Simulation summary

Na3Cl2Br in P-6m2, no. 187, neutral Cu_i defect, 24-atom cell, μ_i = μ_i(pure element) by DFT (PBE) => formation enthalpy 3.5 eV
W2NbHfC3 in R3m, no. 160, neutral V_W defect (6-fold site), 28-atom simulation cell by DFT (r2SCAN) => electronic density of states near the Fermi level (within about 0.4 eV) 0.383 states/eV per atom
Ru, (10-10) film, about 7 Å thick by PW91 => WF 4.9 eV
Ni2MnCo3Fe2 in Pmmm, no. 47 by DFT (PBEsol) => unit-cell edge length a 3.373 Å, length of lattice vector b 3.564 Å, c-axis lattice parameter 7.212 Å, mass density 8.826 g/cm³, average nearest-neighbor distance 2.432 Å, Mn–neighbour distance averaged over the 12 closest atoms 2.515 Å